Computed values

thallium triiodide(20-21) surface [P-3c1] was studied in r²SCAN+rVV10 (remark: perhaps lowered by a distortion), where its surface energy γ equals 0.25 J/m².
Y2BiGaO5 [P-6m2] was studied in r²SCAN, for the best-conducting or the mean polarisation, where its photon energy for an interband contribution of 1 to the imaginary permittivity (light polarized along the best-conducting direction or polarization-averaged) equals 1.86 eV and its lowest plasmon energy for the electric field along the most conductive direction or averaged over directions equals 1.78 eV.
Within r2SCAN, Ge4Si5O18 [C2] (remark: without LO-TO splitting) is found to have a highest Γ-point phonon frequency of 1182 cm^-1.
Within Boltzmann equation in r²SCAN, Ra2HfSi2O8 [P4bm] (temperature: 300) is found to have a r2SCAN Boltzmann-equation mean phonon linewidth relative to frequency at room temperature of 8.02 %.
Within Meep, on r²SCAN+rVV10 with the gap of HSE06, Li2ScZrSb8O15N [C2] is found to have a wire-grid extinction ratio (ER) at λ = 193 nm of 50.4 dB.
YIrO5 [C2/c] was studied in r2SCAN, where its average interband ε2 from 800 to 2500 nm equals 3.5, its mean absorption cross section per unit volume of a small sphere in water at wavelengths from 700 to 1350 nm equals 3.8 μm² per μm³ and its mean absorption cross section per unit volume of a small sphere in water at wavelengths from 400 to 700 nm equals 17.6 μm² per μm³.
Sr2ZrNbO6 [C2/m] was studied in G₀W₀@r²SCAN, where its G0W0 band narrowing at the Fermi level (r2SCAN starting point) equals 11 %, its G0W0 occupied bandwidth (r2SCAN starting point) equals 0.57 eV and its Fermi-level renormalisation factor Z from single-shot GW on r²SCAN equals 0.57.
Within r2SCAN, Na3HTe [P63/mmc] is found to have a K0 of 25 GPa.
Mg3B4O [R-3m] was studied in phonons alone in r²SCAN, at 300 K, where its r2SCAN electron mean free path at room temperature equals 10.1 nm.
Mg3MnO4 [Cmmm] (temperature: 300) was studied in r²SCAN+U, where its four-phonon contribution to the total scattering rate of heat-carrying phonons at room temperature (BTE, r2SCAN+U) equals 8.0 % and its r2SCAN+U BTE phonon MFP at 50% thermal conductivity accumulation at room temperature equals 62.1 nm.
Within r²SCAN+rVV10, K2CdZnP2 [Pmma] (temperature: 300) is found to have a lattice thermal conductivity along the most conductive direction at room temperature (BTE, r2SCAN) of 3.52 W/mK, an average lattice thermal conductivity κL at room temperature without isotope scattering (Boltzmann transport equation, r2SCAN) of 2.68 W/mK, a relative weight of four-phonon processes in the scattering of heat-conducting phonons at room temperature (r2SCAN Boltzmann transport) of 18.9 %, a r2SCAN BTE mean free path Λ50 at 50% thermal conductivity accumulation at room temperature of 19.0 nm, a BTE-calculated LTC along the a axis at room temperature using r2SCAN of 1.22 W/mK and a κ_lat,b (300 K, BTE, r2SCAN) of 3.52 W/mK.
CeHf3Zr4O16 [I-4m2] was studied in r2SCAN (remark: without LO-TO splitting), where its highest Γ-point phonon frequency equals 732 cm^-1.
Within r2SCAN, the (11-20) surface of Li5Ag4GeSb2 [P3m1] is found to have a surface energy γ of 0.63 J/m².
ThB2C [Pmma] (spin-orbit: if heavy) was studied in the bands' velocities (r²SCAN, with PBEsol's spin-orbit correction), where its plasma energy ħω_p (r2SCAN) equals 3.71 eV.
Within r²SCAN+rVV10, Sr2BiI [Fd-3m] is found to have a magnetic moment of 0.00 Bohr magnetons per atom.
Within HSE06, Pb6CdTe7 [R-3] is found to have a calculated bandgap energy of 1.07 eV.